[DFT-r2SCAN] Mg₂Zn₂Si₅P₇ (#3): computed least direct gap = 0.48 eV